Calculated properties

Crystal; Symmetry; System; Theory; Result
orthorhombic Co2FeMnP2 (121) surface; Pmc21, orthorhombic; -; DFT-r2SCAN; surface energy 1.74 J/m2
orthorhombic Sc4Se3S; Cmmm, orthorhombic; -; r2SCAN+rVV10; K0 94 GPa
ScTiNi2Sn2; R3m; -; r2SCAN+rVV10; "crystallographic density Dx 6.89 g/cm3; energy relative to competing phases 12 meV per atom; cohesion energy 4.94 eV per atom; D(EF) 0.55 per eV per atom"
monoclinic Zr6P2O; C2/m, monoclinic; scandium in an interstitial position (Sc(i)); DFT-r2SCAN; "binding energy Eb of one inserted Sc atom -4.18 eV; ΔV_rel(Sc_i) 23.3 Å^3; net spin moment change of the simulation cell after inserting one scandium atom 0.00 μB"